Calculated properties

| Formula | Space group | System | Functional | Remark | Result |
|---|---|---|---|---|---|
| (100) GeNi2Y2 surface | Immm, No. 71 | 6.1 Å film | PBEsol | - | mean density of states in a window of roughly ±0.2 eV centred on EF 0.799 states/eV per atom |
| (11-20) AlB2-type B2Ta surface | P6/mmm, No. 191 | 7.7 Å film | rev-vdW-DF2 | - | mean density of states in a window of roughly ±0.2 eV centred on EF 0.239 states/eV per atom |
| PdAg2ZnAl4 | Amm2 | (010) surface, 5.9 Å film | PBE | - | mean density of states in a window of roughly ±0.2 eV centred on EF 0.282 states/eV per atom |
| (100) NbO4Ti surface | I-4m2, No. 119 | 5.9 Å film | RPBE | - | mean density of states in a window of roughly ±0.2 eV centred on EF 0.357 states/eV per atom; spin polarization near EF 30.59 %; maximum spin magnetic moment on a single atom 0.216 Bohr magnetons |
| (110) Fe2PbRu surface | Fm-3m, No. 225 | 6.5 Å film | PBE | - | mean density of states in a window of roughly ±0.2 eV centred on EF 1.146 states/eV per atom; spin polarization near EF -43.77 %; maximum spin magnetic moment on a single atom 2.794 Bohr magnetons |
| GeNi2Si | Pmc21, No. 26 | - | PBEsol | - | mean density of states in a window of roughly ±0.2 eV centred on EF 0.271 states/eV per atom |
| MoN2W | P-6m2, No. 187 | - | PBEsol | - | mean density of states in a window of roughly ±0.2 eV centred on EF 0.513 states/eV per atom; mean carrier speed at the Fermi energy 6.400 10⁵ m/s |
| (100) Ag2PdSn surface | Pmmn, No. 59 | 4.7 Å film | r2SCAN | - | mean density of states in a window of roughly ±0.2 eV centred on EF 0.521 states/eV per atom |
| (110) Ru2SiZn surface | P4/mmm, No. 123 | 8.2 Å film | PBE | - | mean density of states in a window of roughly ±0.2 eV centred on EF 1.036 states/eV per atom |
| CoO | - | film, in (001) orientation,, about 12 Å thick | LDA | not the ground state | mean density of states in a window of roughly ±0.2 eV centred on EF 1.750 states/eV per atom; spin polarization near EF -64.30 %; maximum spin magnetic moment on a single atom 2.415 Bohr magnetons |
| (100) MnO4V surface | Cmmm, No. 65 | 9.5 Å film | PBE | - | mean density of states in a window of roughly ±0.2 eV centred on EF 0.208 states/eV per atom; spin polarization near EF 79.34 % |
| (010) Si6VW2 surface | C2/m, No. 12 | 6.7 Å film | PBE | - | mean density of states in a window of roughly ±0.2 eV centred on EF 0.869 states/eV per atom |
| (110) InTi surface | P4/mmm, No. 123 | 8.4 Å film | PBE | - | mean density of states in a window of roughly ±0.2 eV centred on EF 1.229 states/eV per atom |
| (010) IrPtSi2 surface | P21/m, No. 11 | 3.5 Å film | PBEsol | - | mean density of states in a window of roughly ±0.2 eV centred on EF 0.504 states/eV per atom |
| (110) zincblende BiIn surface | - | 12.1 Å film | PBE | doubtful | mean density of states in a window of roughly ±0.2 eV centred on EF 0.055 states/eV per atom |
| (11-20) 1H-AlCaSi surface | - | 4.2 Å film | PBE+D3 | - | mean density of states in a window of roughly ±0.2 eV centred on EF 1.023 states/eV per atom |
| Ca3Au | Pnma | (010) surface, 9.7 Å film | LDA | doubtful | mean density of states in a window of roughly ±0.2 eV centred on EF 0.897 states/eV per atom |
| CoAl2 | P2/m | - | LDA | - | mean density of states in a window of roughly ±0.2 eV centred on EF 0.538 states/eV per atom |
| SbTh | Fm-3m, No. 225 | - | r²SCAN+rVV10 | - | mean density of states in a window of roughly ±0.2 eV centred on EF 0.693 states/eV per atom; mean carrier speed at the Fermi energy 6.406 10⁵ m/s |
| (100) As4MoNb surface | C2/m, No. 12 | 4.2 Å film | PBEsol | - | mean density of states in a window of roughly ±0.2 eV centred on EF 1.017 states/eV per atom |
| (111) body-centered cubic Mo surface | - | 5.5 Å film | revPBE | - | mean density of states in a window of roughly ±0.2 eV centred on EF 1.274 states/eV per atom |
| LiLaBi2 | P4/nmm | - | PBEsol | - | mean density of states in a window of roughly ±0.2 eV centred on EF 0.311 states/eV per atom |
| (101) ThCr2Si2-type As2BaRh2 surface | I4/mmm, No. 139 | 11.5 Å film | rev-vdW-DF2 | - | mean density of states in a window of roughly ±0.2 eV centred on EF 0.563 states/eV per atom |
| Ti | - | film, in (0001) orientation,, about 14 Å thick, with Ag for the outermost Ti | PBE | - | mean density of states in a window of roughly ±0.2 eV centred on EF 1.019 states/eV per atom |